Calculated properties

[optB88-vdW] Sc5CN4 (space group I4/m, No. 87), (001)-oriented surface, d_slab = 9.0 Å (remark: doubtful: it includes the strain energy of another functional's geometry): surface energy σ = 1.53 J/m^2
[N12-SX] Sc6TeO12 (space group R-3, No. 148), (10-11)-oriented surface, d_slab = 11.8 Å: computed E_gap = 4.79 eV
[HSE] MnFe5Ni4 (space group Pmmm): net spin moment = 2.23 μB per atom
[PBEsol+DMFT] Sr2RuFeO6 (space group C2/m, No. 12), neutral vacancy on the Ru sublattice, supercell size: 40 atoms: largest long-lived d-shell local moment in the paramagnetic state = 3.573 μB, largest instantaneous d-shell magnetic moment = 3.737 μB
[HISS] Ta2Co (space group I4/mcm, No. 140), Ge at the Ta position, 1 of 16 replaced: DOS near EF (about ±0.4 eV) = 0.568 states/eV per atom
[r²SCAN] Sr2ZnAsBi (space group Cmc21, No. 36): formation energy per atom = -1.01 eV/atom
[GGA-PBEsol] Ga12Al6ON14As3 (space group P31m, No. 157): DOS near EF (about ±0.4 eV) = 0.189 states/eV per atom
[HSE] Ga4P3Sb (space group Cm, No. 8), (010)-oriented surface, d_slab = 5.9 Å: computed E_gap = 0.87 eV
[GAM] Ni3ZnAl2 (space group P4/mmm, No. 123), Cu at the Al position, 1 of 8 replaced: ΔE_sub = 1.23 eV
[GGA-PBEsol] CrSnO2 (space group R-3m, No. 166): DOS near EF (about ±0.4 eV) = 0.178 states/eV per atom, spin polarization near the Fermi level = 29.47 %, maximum local spin moment = 2.554 μB
[HISS] MgVO3 (space group Cmcm, No. 63), Na at the Mg position, 1 of 6 replaced (remark: doubtful: the result may owe much to the strain of another method's geometry): computed maximum bandgap in the neighbourhood of the Fermi energy = 2.347 eV, computed occupied-unoccupied gap = 2.347 eV
[r²SCAN] Sc3ZrPd2 (space group P4/mmm): V/N = 19.8 Å3/atom